| Crystal | Space group | System | Method | Remark | Result |
|---|---|---|---|---|---|
| a regular Si-O bond near the interface of amorphous SiO2 on amorphous InGaZnO4 | - | 0.4 Å into the amorphous InGaZnO4 from interface 1, total charge 0, reaction: among the atoms of Si-O + a free H atom, a step that breaks In-O, In-O and Zn-O and forms In-O, Zn-O, Zn-O and O-H | HSE06 + transition-state theory with a kT/h prefactor | one path at one site in one model; a more direct path may be much lower; not checked against measurements | lg(kf/s⁻¹), ZPE-corrected, at 125 °C 9.9; lg(kf/s⁻¹), ZPE-corrected, at 400 °C 11.4 |
| gas-phase reaction MoHCp(CO)3 → MoH(CO)3 + Cp | - | - | CCSD(T)//PBE0-D3(BJ) | not checked against measurements | heat of reaction, ΔH, at 298 K 516.3 kJ/mol |
| Y-doped polar orthorhombic ZrO2 (Pca2₁) with Y on 6.25% of cation sites and charge-compensating vacancies on 1.56% of O sites | - | (111) film at +1% biaxial strain, one quasi-random Zr30Y2O63 cell, single domain, axis 1 the long one and 3 along the polarization as counted from fluorite | LDA | not checked against measurements | stiffness tensor element c44 77 GPa; stiffness tensor element c55 71 GPa; stiffness tensor element c66 106 GPa |
| a-InGaZnO4 at a low density of 5.24 g/cm³ | - | Ga atom (with a share of the trapped electrons; neighbours O at 1.87, 1.90 and 1.92 Å; nearest metal Zn at 2.51 Å; 1.81 Å from the defect) at an O vacancy (charge 0; the missing O was bonded to 1 In, 1 Ga and 1 Zn; nearest metals Zn at 1.6 Å, Ga at 1.8 Å, In at 2.5 Å, Zn at 2.6 Å and In at 3.1 Å) | r²SCAN | not checked against measurements; a learned potential made the glass; with the core hole its sign may differ | ΔEB(Ga 1s, initial state) with respect to the pristine-film Ga average -0.01 eV; initial-state Ga 1s core-level binding energy shift relative to the same atom in the defect-free structure -0.23 eV |
| W(cyclo[CCHCHCHCHCH]) adsorbed on Si-terminated tetragonal WSi2(112) | - | - | optB88-vdW//rev-vdW-DF2 | the same calculation in rev-vdW-DF2 missed its lab check | formation energy with W(s), CH4(g) and H2(g) as reference states 5.42 eV |
| 7 at.% F-doped silica glass (SiOF) modeled as Si36F8O68 | - | reaction Si-O + HF → Si-F + H-O of one molecule with one Si-O bond, at one 1.62 Å bond picked as typical, with the attacked Si bonded to 4 O, and the leaving O to 2 Si at an angle of 150° to the bond | r2SCAN+rVV10 | this method missed its lab check on reaction energies; the glass is a bond-switching model | Gibbs free energy of reaction at 25 °C with each gas at 1 bar 0.37 eV; Gibbs free energy of reaction at 400 °C with each gas at 1 bar 0.93 eV; Gibbs free energy of reaction at 900 °C with each gas at 1 bar 1.66 eV |
| ZnO:Be (P63mc, [Be] = 1.2×10²¹ cm⁻³, 2.78% of Zn sites) | - | periodic array of neutral dopants, at the undoped r2SCAN lattice, no spin-orbit coupling | TASK on r2SCAN geometries | the same calculation in HSE06 missed its lab check | calculated doping-induced band gap change between the host-like band edges 0.059 eV |
| amorphous phase of In-Ga-Zn-O with 3:1:1 cation stoichiometry | - | O atom (bonded to 2 In, 1 Ga and 1 Zn at 1.86 to 2.29 Å), defect-free, quenched sample 1 | LAK on r2SCAN geometries | such values missed their lab check; a learned potential made the glass; the sign means little, as η is near 1 | electric quadrupole coupling constant C_Q of the O-17 nucleus -2.96 MHz |
| wurtzite zinc monoxide | P6_3mc | copper dopant on a zinc site neighboring a vacancy on the zinc sublattice (CuZn–VZn), in its lowest form at each charge | HSE06 | not checked against measurements | relaxation volume for q = -2, EF at the VBM 1.8 Å³; relaxation volume for q = -2, EF at the CBM -3.4 Å³; linear strain dependence of the formation energy under in-plane biaxial tension on (001), defect charge -2, Fermi level pinned at the valence band edge -16 meV/%; strain sensitivity of the defect formation energy under [100] uniaxial tensile stress, signed minimum over orientations (q = -2, Fermi level at VBM) -12 meV/%; upper limit over orientations of the formation energy vs. tensile strain slope, uniaxial stress along [100], charge -2, Fermi energy at the valence band edge -1 meV/% |
| bare Ir(111) slab | - | Al atom (bonded to 2 C, and to 3 Ir of the surface) of intact adsorbed AlEt3, coverage 0.98 per nm² | PBEsol ΔSCF on r2SCAN+rVV10 geometries | its lab check passed, but had no case like this; partly dissociated, with a bond stretched by over 18%; its calibration, in a metal, may not carry over | EB(Al 2p3/2) (EF = 0, calibrated to one experimental line) 72.79 eV |
| titanium disilicide (TiSi2) | Fddd | platinum diffusion via vacancies, on Si's site, paired with a vacancy of Si, axes a < b < c | r²SCAN | not checked against measurements; an upper bound; activation energies built on it missed their lab check | migration energy along [1-10] 1.27 eV; upper limit on the migration energy for diffusion in all three dimensions 1.34 eV; energy of the highest solute–vacancy exchange transition state above the lowest-energy solute–vacancy pair 0.85 eV |
| Si(100)-(2×1) passivated with one H per dimer atom (two per dimer) | - | etch step (*Si)2(*SiH)SiH + NH3(g) → (*Si)2SiH(NH2) + *SiH2 (NH3 breaking the Si-Si dimer bond), 1.18 nm² cell | rev-vdW-DF2//r2SCAN+rVV10 | not checked against measurements | pre-reaction adsorption energy, negative for a bound state -0.20 eV; product energy with respect to the separated reactants -0.30 eV |
| monoclinic gallium sesquioxide | - | carbon dopant on an oxygen site neighboring a hydrogen interstitial defect (C_O–H_i), charge +3, on the O site with 3 Ga at 1.84 to 1.94 Å, atom: Ga with 3 O at 1.83 to 1.89 Å and 1 C at 2.00 Å, 2.0 Å from the defect | r²SCAN | - | ground-state partial charge on gallium from Bader analysis 1.72 e; change in Ga Bader charge relative to the perfect crystal -0.19 e |
| amorphous In-Ga-Zn oxide (In:Ga:Zn = 2:1:1) | - | O atom (bonded to 1 In, 1 Ga and 1 Zn; 3.26 Å from the defect) at interstitial H (charge +1; as a hydroxyl; nearest metals Ga at 2.5 Å, In at 2.7 Å, In at 3.0 Å, In at 3.3 Å and Zn at 3.5 Å) | r²SCAN | not checked against measurements; a learned potential made the glass; without the cell's charged background, about 0.2 eV higher per unit of positive charge; with the core hole its sign may differ | ΔEB(O 1s, initial state) with respect to the pristine-film O average -0.22 eV; initial-state O 1s core-level binding energy shift relative to the same atom in the defect-free structure 0.26 eV |
| amorphous SiO2 surface with an OH density of 4.1 nm⁻² | - | reaction O-H* + Ru(EtCp)2 → O-Ru(EtCp)* + EtCpH (Ru(EtCp)2 = bis(ethylcyclopentadienyl)ruthenium) at a full inhibitor layer of (3-aminopropyl)triethoxysilane (bound by APTES + H* → SiC7H18NO2* + C2H6O; 1.4 per nm²), less one molecule per cell,, 1.45 nm² cell | r2SCAN+rVV10 | not checked against measurements; one patch of a glass that a learned potential made; the slab has a lower form | ΔE‡ relative to the separated reactants 1.22 eV; activation barrier from the adsorbed state 2.43 eV; reaction energy before product desorption, relative to the separated reactants 0.27 eV; ΔE, separated reactants → separated products 1.92 eV |
| regular Si-O bond near the interface of HfO2/SiO2 on Si(001) | - | 1.7 Å into the amorphous SiO2 from interface 1, the upper (001) face of Si against SiO2, total charge 0, reaction: among the atoms of Si-O + H2O, a step that breaks Hf-O and O-H and forms O-H and Si-O | HSE06 | one path at one site in one model; a more direct path may be much lower; an end point may not be fully relaxed; not checked against measurements | barrier for the forward reaction 3.00 eV; back-reaction barrier, Eb,rev 0.59 eV |
| Mo(110)-(2×1) with 0.5 ML of O in threefold hollow sites | - | Si atom (bonded to 2 H, and to 3 Mo of the surface) of intact adsorbed Si2H6, coverage 0.89 per nm² | PBEsol ΔSCF on r2SCAN+rVV10 geometries | its lab check passed, but had no case like this; partly dissociated, with a bond stretched by over 18% | EB(Si 2p3/2) (EF = 0, calibrated to one experimental line) 99.49 eV |
| cubic boron monoarsenide | - | vacancy on the boron sublattice (VB), net spin 1 μB at charge -2 and 0 μB at charge -3 | HISS | such values missed their lab check | Eem^vert (e⁻ capture, initial q = -2) 0.26 eV; vertical absorption energy for exciting an electron from the defect at charge -3 to the conduction band 0.53 eV; Eem^vert (h⁺ capture, initial q = -3) 1.62 eV; vertical photoionization energy for hole emission from charge state -2 1.89 eV |
| amorphous phase of In-Ga-Zn-O with 3:1:2 cation stoichiometry | - | In atom (neighbours O at 2.05, 2.15, 2.21 and 2.50 Å; H at 1.78 Å; nearest metal Zn at 3.31 Å; 1.78 Å from the defect) at an O vacancy holding one H (charge +1; as H on metal; the missing O was bonded to 2 In and 1 Ga; nearest metals In at 2.0 Å, In at 2.4 Å, Ga at 2.4 Å, Ga at 3.2 Å and Zn at 3.5 Å) | LAK on r2SCAN geometries | such values missed their lab check, which had only other elements; a learned potential made the glass; the sign means little, as η is near 1 | C_Q(¹¹⁵In) -241 MHz; asymmetry parameter of the nuclear quadrupole interaction 0.91 |
| W/1T-TiS2 monolayer with one upper-face S monovacancy (one W atom, no substrate) | - | where it lands from above | r2SCAN+rVV10 | - | QTAIM charge of W 0.75 e; site-projected moment of W (Hirshfeld scheme) 0.02 μ_B; net magnetic moment (spin) 1.98 μ_B; shortest W–S distance d_min 2.20 Å; shortest W–Ti distance d_min 2.49 Å |
| dissociation C6H6O2 ⇌ C6H5O2⁻ + H⁺ in water | - | ligand, in any protonation state: catecholate | ωB97M-V/SMD//B3LYP-D4 with 12 explicit outer waters plus a DLPNO-CCSD(T) correction found without them | the method's mean absolute error on like measurements is 1.0 log units | pKa (25 °C) 9.8 |
| α-Al2O3 (0001) (hydroxylated, bridging OH: 15.3 nm⁻²) | - | Ti atom (in Cl2Ti; bonded to 2 Cl, and to 3 O of the surface) of the adsorbed product of the step O-H* + O-TiCl3* → (O)2TiCl2* + HCl (earlier: TiCl4 binds at O-H and loses Cl as HCl), coverage 0.73 per nm² | r2SCAN ΔSCF on r2SCAN+rVV10 geometries | not checked against measurements; the product may have lower forms; less sure, as electrons probably drifted into a level that the hole pulls down; less sure for a transition metal in a compound | ΔBE(Ti 2p3/2) vs. gas-phase TiCl4 (reference Ti bonded to 4 Cl) -3.44 eV; electronic relaxation part of the titanium 2p3/2 XPS shift, referenced to Ti attached to 4 Cl in TiCl4 vapour -0.93 eV |
| rutile germanium(IV) oxide | P4_2/mnm | silicon dopant on a germanium site neighboring a vacancy on the oxygen sublattice (SiGe–VO), charge +2, atom: Si with 5 O at 1.65 to 1.76 Å, part of the defect | HSE06 ΔSCF on r2SCAN geometries | such values missed their lab check; the frozen core may make Si's shifts 10 to 20% too large | Si 2p XPS chemical shift vs. Si on the Ge site (q = 0) 0.60 eV |
| periclase (magnesium monoxide) | - | silver interstitial defect (Ag_i) | r²SCAN | - | dNN(Ag–O) at q = +3 1.90 Å; dNN(Ag–O) at q = +2 1.93 Å; dNN(Ag–O) at q = +1 2.02 Å; dNN(Ag–O) at q = 0 2.18 Å; dNN(Ag–Mg) at q = -1 2.26 Å |